Calculated properties

compound  symmetry  measured  method  remark  formation energy from the elements [eV/atom]
SrI2  #166  SrI2 (Pbca): formation enthalpy -135.5 kcal/mol (298 K)  LDA  -  -2.1
CdInPSe  R3m  -  PET-OMAD-S (machine-learned potential)  -  -0.4
BaSr2Si6  R-3  -  PET-OMAD-S (machine-learned potential)  -  -0.4
TiIr  Cmcm  -  PET-OMat-S (machine-learned potential)  -  -0.9
Ru2Rh  #139  -  RPA@r2SCAN  -  0.1
Y4P3Se  I4/mmm  -  PBEsol  -  -1.8
TaOBr2I  C2/m  -  PBEsol  doubtful: it includes the strain energy of another functional's geometry  -1.6
Nb4MoC2N3  #187  -  r2SCAN  -  -0.9
Cu2SnSTeSe  #4  -  vdW-DF-cx  doubtful: it includes the strain energy of another functional's geometry  -0.2
BaSrZrS4  P21/m  -  r2SCAN  -  -2.1
CdGaAlSeS2Te  #1  -  HSE06  -  -0.8
MgLaZnIn2  #119  -  r2SCAN  -  -0.4
BaZnCu  P-6m2  -  r2SCAN  -  -0.1
monoclinic Cu2SiS3  Cc  -  PBEsol  -  -0.5
Cd4PbS4Se  #160  -  r2SCAN  -  -0.7
Cs2K2OCl2  I4/mmm  -  HSE06  -  -1.6
loellingite FeAs2  -  formation enthalpy -44 kJ/mol (orthorhombic)  PBEsol  -  -0.4
Ir2B3  P63/mmc  -  HSE06  doubtful: it includes the strain energy of another functional's geometry  -0.2
Sn2Ge3C  Cm  -  PBEsol  -  0.3
YTiCu  #129  -  HSE06  -  0.0
Cd4S3Se  #139  -  r2SCAN+SOC  -  -0.7
Ag2WTe4  I-42m  -  BEEF-vdW  -  0.0
W2Si3C5  #160  -  revTPSS  doubtful: it includes the strain energy of another functional's geometry  0.1
Ba2HfMnO6  #225  -  r2SCAN+rVV10  not the ground state  -3.2